Calculated properties

1. orthorhombic Ti5In3 [Cmmm], Sn(In) (next to 4 In and 8 Ti), sublattice concentration 1/12: HSE substitution energy E_sub -0.21 eV
2. hexagonal FrNiBr3 [P63/mmc], Ni(Br) (q = 0), calculated in a cell of 30 atoms: HSE03 (remark: doubtful) theoretical maximum gap around the Fermi energy 1.456 eV
3. monoclinic Ca2AuGe2 (0 1 0) [C2/m], 6.6 Å thin film: HSE theoretical bandgap 0.00 eV
4. tetragonal Ba2TiRuO6 [P4/mmm]: GGA-PBEsol density of states N(E) averaged over approximately E_F ± 0.4 eV 0.358 states/eV per atom
5. monoclinic Pd8AuZn2 (0 0 1) [C2/m], 11.8 Å thin film: HISS density of states N(E) averaged over approximately E_F ± 0.2 eV 0.391 states/eV per atom
6. Cu3NiTeSe3 [R3m]: GGA-PBEsol bulk modulus B 31 GPa
7. trigonal ordered Hf0.5Zr0.5S0.5Se1.5 [P3m1], O(i) (q = 0), calculated in a cell of 48 atoms: PBEsol0 theoretical maximum gap around the Fermi energy 1.080 eV, theoretical HOMO-LUMO gap 1.080 eV
8. Cu2CdSiSe3Te [Cm]: rev-vdW-DF2 (remark: doubtful: the gap is so narrow that the bands may be inverted) CBM effective mass 0.06 mₑ
9. rhombohedral KIBr2 [R-3m], Te(Br), sublattice concentration 1/14: DFT-LDA theoretical HOMO-LUMO gap 0.000 eV
10. tetragonal La2Ir4AlSn3 [P-4m2], V(Sn) (q = 0) (5-fold site), calculated in a cell of 30 atoms: HSE density of states N(E) averaged over approximately E_F ± 0.4 eV 0.531 states/eV per atom
11. rhombohedral ordered ScAs0.5Sb0.5 [R-3m], Ge(Sb), sublattice concentration 1/7: r²SCAN substitution energy E_sub 0.89 eV
12. cubic In3Sn (1 1 1) [Pm-3m], 13.6 Å thin film: r²SCAN mean NN distance 3.307 Å, slab thickness between the outermost nuclei 11.00 Å, closest atom–atom distance 3.275 Å
13. Hg2Mg2BeSe3Te2 [Cm]: WC (remark: doubtful: it includes the strain energy of another functional's geometry) energy relative to the composition-weighted average of Hg2Be3Se3Te2 and Hg2Mg3Se3Te2 in their Cm forms 24.96 meV atom⁻¹
14. orthorhombic Ir2Ni10CuAu3 [Pmmm]: SevenNet-l3i5 (machine-learned potential) volume 12.8 A^3/atom
15. tetragonal BaSn2Ge [I-42m]: MACE-MPA-0 (machine-learned potential) v_t (polycrystal) 1.444 km s⁻¹, Debye temperature Θ_D from the average sound velocity 155.1 K
16. SrBiSe2F [P4/nmm], sheet, 2 layers: MS-PBEl CBM depth below vacuum 4.69 eV
17. monoclinic MnCO3 (0 1 0) [P2/c], 14.3 Å thin film: HSE (remark: not the ground state) ionisation energy 6.73 eV
18. trigonal In2Sn7 (10-10) [P-31m], 14.8 Å thin film: MACE-MPA-0 (machine-learned potential) γ_surf 0.32 J/m²
19. triclinic K2B2S7 [P-1], V(S) (q = 0) (site 3 of 4), 44-atom supercell, elemental reference states: r²SCAN ΔE_f 0.67 eV
20. rhombohedral ordered Mg0.5Zn0.5TiO3 [R3]: rigid-ion Morse (force field) modulus of rigidity (Hill average) 75.78 GPa, isotropic Young's modulus in the Voigt–Reuss–Hill (VRH) scheme 197.1 GPa, energy relative to the composition-weighted average of ZnTiO3 and MgTiO3 in their R-3 forms 0.081 meV atom⁻¹, Poisson's ratio (Voigt–Reuss–Hill average) 0.301, longitudinal sound speed in the polycrystalline material 7.716 km s⁻¹, v_t (polycrystal) 4.119 km s⁻¹
21. tetragonal WPtAu [P4/nmm]: HSEsol theoretical bandgap 0.00 eV
22. orthorhombic ordered In0.8Ga0.2Te0.8Se0.2 [Imm2], In(Te) (q = 0) (site 2 of 4), 30-atom supercell, elemental reference states: GGA-PBEsol ΔE_f 0.48 eV
23. tetragonal UIrSi3 (1 0 0) [I4mm], 8.2 Å thin film: DFT-LDA density of states N(E) averaged over approximately E_F ± 0.2 eV 1.716 states/eV per atom, DOS spin polarization near E_F 75.74 %, maximum spin magnetic moment on a single atom 1.924 μ_B
24. rhombohedral LaRh6Se8 [R-3], P(Se) (3-fold site), sublattice concentration 1/16: r²SCAN density of states N(E) averaged over approximately E_F ± 0.4 eV 0.430 states/eV per atom
25. Nb3WSi2C6 [P3m1], Sn substituting for Si (site 1 of 2), 1 in 6: GGA-PBEsol substitution energy E_sub 1.31 eV
26. MgCdZn2TeSe3 [Pm]: PET-OMat-S+D3(BJ) (machine-learned potential) volume 26.4 A^3/atom
27. tetragonal Pt2Ni (0 0 1) [I4/mmm], 5.5 Å thin film: rVV10 net magnetic moment μ 0.60 μB per atom
28. monoclinic Cd3SeTe2 (0 1 0) [Cc], 13.5 Å thin film: HISS theoretical bandgap 2.21 eV
29. hexagonal SrNiCuSi (11-20) [P-6m2], 4.0 Å thin film: r²SCAN γ_surf 1.20 J/m²
30. tetragonal AgSn (1 0 0) [I4/m], 10.6 Å thin film: DFT-LDA (remark: doubtful: it includes the strain energy of another functional's geometry) γ_surf 0.85 J/m²
31. tetragonal Ca3SnSe4 (1 1 0) [P4/mmm], 14.7 Å thin film: SCAN+rVV10 (remark: doubtful: it includes the strain energy of another functional's geometry) γ_surf 0.49 J/m²
32. B8C4SeS3 [C2]: RPA@r²SCAN energy relative to the composition-weighted average of B2CS and B2CSe in their I-42d forms 11.95 meV atom⁻¹